First-principles data

- a Si dangling bond (backed by two C and one N) near the interface of nitrided SiO2 on 4H-SiC(11-20), 0.6 Å into the 4H-SiC from interface 1, total charge 0, reaction: Si• + HCl → Si-Cl + H: HSE06 (remark: one path at one site in one model; the products have a lower arrangement; not checked against measurements) energy of the final state relative to the neutral dangling bond alone and HCl in the gas 0.61 eV
- a Si dangling bond (backed by one Ge, one O and one Si) near the interface of HfO2/SiO2 on Si0.75Ge0.25(001) strained to Si, 0.6 Å into the Si0.75Ge0.25 from interface 1, the upper (001) face of Si0.75Ge0.25 against SiO2, total charge 0, reaction: Si• + HCl → Si-Cl + H: RPBE (remark: one path at one site in one model; the released atom ends up bonded, not free; an end point may not be fully relaxed; the products have a lower arrangement; not checked against measurements) energy of the final state relative to the neutral dangling bond alone and HCl in the gas 0.79 eV